DFT results

formula  symmetry  system  theory  remark  shortest Ga–neighbor distance in the first coordination shell [Å]
GaLiSSe  I212121  -3% (010) biaxial strain, out-of-plane dimension fixed  DFT-HSE06  doubtful: two programs disagree under PBEsol  2.274